crystal & space group & case & theory & remark & result \\
\hline
La5YO9 (lanthanum yttrium oxide) & P3m1 & +1.5% (11-20) biaxial strain & PBE0@PBE & doubtful & theoretical minimum direct energy gap 6.592 eV \\
GePb3C3Sn & Pm & - & GGA-PBEsol & - & near-Fermi-level density of states (DOS, window half-width ≈ 0.2 eV) 0.177 states/eV per atom \\
FeNbO4 (iron(III) niobate) & F222 & - & HSE & - & max. atomic spin moment ms 4.150 μ_B \\
ScGaN2 & P3m1 & +3% biaxial strain in the (11-20) plane & DFT-LDA & doubtful & hole eff. mass (directional harmonic avg.) 0.977 m_0 \\